First-principles data

Formula & Space group & System & Theory & Remark & Energy of formation [eV] \\
\hline
GaLaMg & P6̄2m & neutral Mg monovacancy, magnesium chemical potential at its upper limit & DFT (r2SCAN) & - & 1.46 \\
RuSiTa & Ima2 & neutral Ta monovacancy, Wyck. 4b, frac. coords. 0.25 0.22 0.36, Ta-rich environment & DFT (r2SCAN) & - & 1.25 \\
Co₁₁Ga₅Mn₄ & R3̄m & neutral Co monovacancy, 6c site (0, 0, 0.05), under Co-rich conditions & DFT (r2SCAN) & - & 0.96 \\
Pt₂Sr & Fd3̄m & neutral Sr monovacancy, strontium chemical potential at its upper limit & DFT (r2SCAN) & - & 2.00 \\
CaCuIn₂ & Cmcm & neutral In monovacancy, indium chemical potential at its upper limit & DFT (r2SCAN) & - & 1.54 \\
TiPd2 & I4/mmm & neutral Pd vacancy, Pd-rich & DFT (r2SCAN) & - & 1.69 \\
β-lithium phosphate & - & neutral P monovacancy, phosphorus chemical potential at its upper limit & DFT (r2SCAN) & - & 14.12 \\
Ge₄Lu₆O₁₇ & P2/c & neutral O monovacancy, in the oxygen-rich limit, 2e position at fractional coordinates 0, 0.53, 0.25 & DFT (r2SCAN) & - & 3.49 \\
Ta3B2 & P4/mbm & neutral Ta vacancy, site 2a at 0 0 0, Ta-rich & DFT (r2SCAN) & - & 3.57 \\
GeSb₃Zr₅ & P6₃/mcm & neutral Zr monovacancy, Wyckoff position 4d (1/3, 2/3, 0), Zr-rich conditions & DFT (r2SCAN) & - & 1.60 \\
CaAl9ZrO15(BO3) & P63/m & neutral Al vacancy, site 6h at 0.01 0.34 0.25, Al-rich & DFT (r2SCAN) & - & 12.80 \\
CdMgS₂ & R3m & neutral S monovacancy, lattice site 3a (0 0 0.88), μ_S at the S-rich limit & DFT (r2SCAN) & - & 2.97 \\
Na₆P₄W & P6₃mc & neutral Na monovacancy, 6c site (0.15, 0.85, 0), under Na-rich conditions & DFT (r2SCAN) & - & 2.03 \\
CoP & Pnma & neutral Co vacancy, Co-rich & DFT (r2SCAN) & - & 1.39 \\
PtSe2 & R-3m & neutral Pt vacancy, Pt-rich & r2SCAN+rVV10 & - & 3.41 \\
Ag₂BaS₄Sn & I222 & neutral Sn monovacancy, tin chemical potential at its upper limit & DFT (r2SCAN) & - & 3.22 \\
Nb3Ga2 & P4/mbm & neutral Nb vacancy, site 4h at 0.18 0.68 0.5, Nb-rich & DFT (r2SCAN) & - & 3.42 \\
MgCd3Se4 & P-43m & neutral Mg vacancy, Mg-rich & r2SCAN+rVV10 & - & 5.29 \\
As₂Ba₃Cr₂O₅Sc₂ & I4/mmm & neutral O monovacancy, at (0, 0.5, 0.08), Wyckoff 8g, in the O-rich regime & DFT (r2SCAN) & - & 5.17 \\
pseudowollastonite-type SrGeO3 & C2/c & neutral O vacancy, site 8f at 0.05 0.06 0.9, O-rich & DFT (r2SCAN) & - & 3.40 \\
AlHf₃N & Cmcm & neutral Hf monovacancy, Wyckoff position 8f (0, 0.37, 0.04), in the Hf-rich limit & DFT (r2SCAN) & - & 3.44 \\
Mo₁₅S₁₉ & P6₃/m & neutral S monovacancy, in the sulfur-rich limit, 4e position at fractional coordinates 0, 0, 0.16 & DFT (r2SCAN) & - & 2.62 \\
Ag₅Sr & P6/mmm & neutral Ag monovacancy, 2c site (1/3, 2/3, 0), Ag-rich conditions & DFT (r2SCAN) & - & 0.63 \\
LaPdIn4 & Cmcm & neutral La vacancy, La-rich & DFT (r2SCAN) & - & 2.96 \\
Ruddlesden–Popper O₁₀Ru₃Sr₄ & Cmce & neutral Ru monovacancy, 8d (0.14, 0, 0), Ru-rich chemical potentials & DFT (r2SCAN) & - & 1.52 \\
CaIrO₆Sr₃ & R3̄c & neutral Ca monovacancy, calcium chemical potential at its upper limit & DFT (r2SCAN) & - & 5.54 \\
AlMnSc & Imma & neutral Al monovacancy, aluminum chemical potential at its upper limit & DFT (r2SCAN) & - & 2.51 \\
TcV & Pm3̄m & neutral vanadium monovacancy, vanadium chemical potential at its upper limit & DFT (r2SCAN) & - & 4.00 \\
GeSiTi & C2/c & neutral Si monovacancy, silicon chemical potential at its upper limit & DFT (r2SCAN) & ends as Ge on Si's site beside a vacancy of Ge & 1.80 \\
YScZnAl & F-43m & neutral Sc vacancy, Sc-rich & DFT (r2SCAN) & - & 2.21 \\
rock-salt calcium oxide & Fm3̄m & neutral O monovacancy, oxygen chemical potential at its upper limit & DFT (r2SCAN) & - & 7.31 \\
Y4IrIn & F-43m & neutral Y vacancy, site 24f at 0.31 0 0, Y-rich & DFT (r2SCAN) & - & 2.01 \\